Computed values

rutile germania, C dopant on an O site by HSE06 (remark: further charges may be stable) → (0/1−) defect level above the top of the valence band 2.13 eV, (0/1−) defect level below the bottom of the conduction band 1.62 eV
PtO2 (P63mc), interstitial Li by DD-RSH-CAM (remark: further charges may be stable) → (1+/0) defect level above the top of the valence band 2.84 eV, (1+/0) defect level below the bottom of the conduction band 0.74 eV
monoclinic Zn2MoO4(TeO3) (No. 4), antisite Mo on the Te sublattice by HSE06 → (2+/1+) defect level above the top of the valence band 2.58 eV, (2+/1+) defect level below the bottom of the conduction band 2.22 eV, (1+/0) defect level above the top of the valence band 3.46 eV, (1+/0) defect level below the bottom of the conduction band 1.34 eV, (0/1−) defect level above the top of the valence band 4.23 eV, (0/1−) defect level below the bottom of the conduction band 0.56 eV
monoclinic Li3Zn2SbO6 (No. 12), Co dopant on a Zn site by HSE06 → (2+/1+) defect level above the top of the valence band 0.26 eV, (2+/1+) defect level below the bottom of the conduction band 4.29 eV, (1+/0) defect level above the top of the valence band 1.69 eV, (1+/0) defect level below the bottom of the conduction band 2.85 eV